r²SCAN run on hexagonal AlMnPt [P6₃/mmc] finished: density = 10.30 g/cm³, energy above competing phases = -14 meV/atom, cohesive energy = 5.00 eV/atom, states at Fermi level = 0.31 per eV per atom
r²SCAN run on orthorhombic Ag₄Cd₃Sn [Pmma] finished: density = 9.47 g/cm³, cohesive energy = 2.25 eV/atom, states at Fermi level = 0.28 per eV per atom
r²SCAN run on cubic AlLi₂Pt [F4̄3m] finished: density = 7.21 g/cm³, energy above competing phases = -18 meV/atom, cohesive energy = 3.83 eV/atom, states at Fermi level = 0.33 per eV per atom
r²SCAN+rVV10 run on cubic NbRhSb [F4̄3m] finished: density = 8.97 g/cm³, energy above competing phases = 156 meV/atom, cohesive energy = 5.56 eV/atom, states at Fermi level = 0.64 per eV per atom
r²SCAN run on cubic Hf₆N₈Sc [Fm3̄m] finished: density = 11.30 g/cm³, energy above competing phases = 28 meV/atom, cohesive energy = 7.29 eV/atom, states at Fermi level = 0.12 per eV per atom
r²SCAN run on SrCu2O2 [I41/amd] finished: density = 5.61 g/cm³, energy above competing phases = 29 meV/atom, cohesive energy = 4.58 eV/atom; vs experimental value: density = 5.54 g/cm³ (single crystal, X-ray density, X-ray diffraction)
r²SCAN run on monoclinic C₃NbTi₅ [C2/m] finished: density = 5.10 g/cm³, energy above competing phases = 42 meV/atom, cohesive energy = 6.57 eV/atom, states at Fermi level = 0.56 per eV per atom
r²SCAN run on tetragonal Ni₄P₂Ti [P4₂/mnm] finished: density = 7.09 g/cm³, energy above competing phases = 15 meV/atom, cohesive energy = 5.02 eV/atom, states at Fermi level = 0.73 per eV per atom
r²SCAN run on Y2ZrN3 [C2/m] finished: density = 6.33 g/cm³, energy above competing phases = 3 meV/atom, cohesive energy = 6.69 eV/atom, states at Fermi level = 0.18 per eV per atom
r²SCAN+rVV10 run on tetragonal BaTe₃ [P4̄2₁m] finished: density = 6.16 g/cm³, energy above competing phases = -10 meV/atom, cohesive energy = 3.52 eV/atom
r²SCAN run on cubic C₄NbZr₃ [Pm3̄m] finished: density = 6.85 g/cm³, energy above competing phases = 17 meV/atom, cohesive energy = 7.66 eV/atom, states at Fermi level = 0.22 per eV per atom
r²SCAN run on orthorhombic Rh₂Si₃Y₃ [Cmcm] finished: density = 6.04 g/cm³, energy above competing phases = 5 meV/atom, cohesive energy = 5.71 eV/atom, states at Fermi level = 0.47 per eV per atom
r²SCAN+rVV10 run on B1 BiY finished: density = 7.94 g/cm³, energy above competing phases = -265 meV/atom, cohesive energy = 4.59 eV/atom, states at Fermi level = 0.11 per eV per atom
r²SCAN run on double perovskite Ba₂O₆ScTa finished: density = 7.09 g/cm³, energy above competing phases = -103 meV/atom, cohesive energy = 6.81 eV/atom
r²SCAN run on Ba2IrO4 [I4/mmm] finished: density = 8.19 g/cm³, energy above competing phases = 14 meV/atom, cohesive energy = 5.33 eV/atom, states at Fermi level = 0.37 per eV per atom
r²SCAN run on orthorhombic Nb₁₂SbSn₃ [Pmmm] finished: density = 8.89 g/cm³, energy above competing phases = 1 meV/atom, cohesive energy = 5.85 eV/atom, states at Fermi level = 1.43 per eV per atom
r²SCAN run on B20 SiTc finished: density = 7.84 g/cm³, energy above competing phases = -17 meV/atom, cohesive energy = 5.99 eV/atom, states at Fermi level = 0.68 per eV per atom; vs experimental value: density = 7.848 g/cm³ (X-ray)
r²SCAN run on orthorhombic N₄ThY₃ [Cmmm] finished: density = 7.48 g/cm³, energy above competing phases = 13 meV/atom, cohesive energy = 6.58 eV/atom, states at Fermi level = 0.17 per eV per atom
r²SCAN+rVV10 run on In2AlN3 [Cmc21] finished: density = 6.09 g/cm³, energy above competing phases = 41 meV/atom, cohesive energy = 4.52 eV/atom
r²SCAN run on Zr6ZnTl [P4/mmm] finished: density = 7.92 g/cm³, energy above competing phases = 25 meV/atom, cohesive energy = 4.85 eV/atom, states at Fermi level = 0.88 per eV per atom
r²SCAN run on Ta4GaSi [I422] finished: density = 13.88 g/cm³, energy above competing phases = 25 meV/atom, cohesive energy = 7.01 eV/atom, states at Fermi level = 0.48 per eV per atom
r²SCAN+rVV10 run on monoclinic La₂SnTe [C2/c] finished: density = 6.24 g/cm³, energy above competing phases = 11 meV/atom, cohesive energy = 5.04 eV/atom, states at Fermi level = 0.17 per eV per atom
r²SCAN run on orthorhombic HfK₂O₃ [Pnma] finished: density = 4.79 g/cm³, energy above competing phases = 6 meV/atom, cohesive energy = 5.50 eV/atom
r²SCAN run on B2 CoFe [Pm3̄m] finished: density = 8.34 g/cm³, energy above competing phases = -21 meV/atom, cohesive energy = 4.91 eV/atom, states at Fermi level = 0.32 per eV per atom; vs experimental value: density = 8.23 g/cm³ (wairauite, calculated from X-ray cell)
r²SCAN+rVV10 run on hexagonal Nb₃TaTe₈ [P6̄m2] finished: density = 7.44 g/cm³, energy above competing phases = 11 meV/atom, cohesive energy = 4.57 eV/atom, states at Fermi level = 0.44 per eV per atom
r²SCAN+rVV10 run on monoclinic Nb₂TaTe₆ [C2/m] finished: density = 7.85 g/cm³, energy above competing phases = 10 meV/atom, cohesive energy = 4.60 eV/atom, states at Fermi level = 0.35 per eV per atom
r²SCAN run on chalcopyrite As₂CdSi finished: density = 5.03 g/cm³, energy above competing phases = -48 meV/atom, cohesive energy = 3.07 eV/atom; vs experimental value: density = 5.12 g/cm³ (chalcopyrite, from lattice constants)
r²SCAN run on CaHfSi2O7 [C2] finished: density = 4.74 g/cm³, energy above competing phases = 1 meV/atom, cohesive energy = 6.80 eV/atom
r²SCAN run on pyrite-type N₂Si finished: density = 4.26 g/cm³, energy above competing phases = 378 meV/atom, cohesive energy = 5.36 eV/atom
r²SCAN run on tetragonal Ba₂CuO₂Se [P4/mmm] finished: density = 6.18 g/cm³, energy above competing phases = 18 meV/atom, cohesive energy = 4.72 eV/atom
r²SCAN run on rhombohedral Ca₂MgNi₁₆ [R3m] finished: density = 7.24 g/cm³, energy above competing phases = 16 meV/atom, cohesive energy = 4.29 eV/atom, states at Fermi level = 0.99 per eV per atom
r²SCAN run on monoclinic NbO₆Ti₂ [C2] finished: density = 4.87 g/cm³, cohesive energy = 6.74 eV/atom